Calculated properties

1. Ge₃SeTe₂ (space group P3m1, No. 156): r2SCAN C13 19.25 GPa, C33 29.85 GPa, C44 27.21 GPa, Poisson's ratio (Hill) 0.212, longitudinal sound speed in the polycrystalline material 3.327 km s⁻¹, polycrystalline transverse sound velocity 2.012 km s⁻¹
2. Rh₃Mn₂Ge (space group P3̄m1, No. 164), at 6 GPa: r2SCAN C13 138.7 GPa, C33 394.6 GPa, C44 98.26 GPa, maximum site-projected spin moment 3.893 μB, Poisson's ratio (Hill) 0.295, longitudinal sound speed in the polycrystalline material 6.031 km s⁻¹
3. MgTe (space group P3̄m1, No. 164): LDA C13 20.78 GPa, C33 31.97 GPa, C44 9.07 GPa, Poisson's ratio (Hill) 0.359
4. PdGdGe (space group P6̄2m, No. 189): PBEsol C13 89.50 GPa, C33 161.3 GPa, C44 57.88 GPa, maximum site-projected spin moment 6.984 μB, Poisson's ratio (Hill) 0.310, longitudinal sound speed in the polycrystalline material 4.250 km s⁻¹